DFT results

Crystal  Space group  System  Theory  Remark  EA [eV]
Sn2S3Se  Cm  sheet, 2 layers  LDA  doubtful  5.7
Ga4AlAs5  Cm  (010) surface, 8.1 Å film  r²SCAN+D3(BJ)  -  4.0
Cs2KCrBr6  Fm-3m  (110) surface, 11.8 Å film  PBEsol  -  4.3
(100)-oriented BeZn3S4 surface  I-42m  10.5 Å slab  r²SCAN+rVV10  -  5.0